Simulation summary

- ordered Hf₀.₅Zr₀.₅O₂ in Pc, pair made of a scandium substitutional on hafnium and a vacancy on the oxygen sublattice (Sc_Hf–V_O), polar orthorhombic phase, Hf and Zr in alternate (001) planes, charge 0, spin 1/2, on the O site with 2 Hf and 1 Zr at a mean 2.11 Å, about C1 symmetry, nucleus: Zr with 7 O at 2.04 to 2.28 Å, 3.54 Å from the atom with the most spin: PBEsol on HSE06 geometries CQ(⁹¹Zr) 22.9 MHz, spin density integrated over the atom's Voronoi cell 0.008 electrons